Simulation summary

crystal & case & functional & max. atomic displacement (sheet) [Å] & net spin moment [Bohr magnetons] \\
\hline
single NH$_{3}$ molecule on freestanding graphene with a pore formed by removing one six-carbon ring and substituting N for the 6 edge atoms & bound by physisorption & r²SCAN+rVV10 & 0.02 & 0.00 \\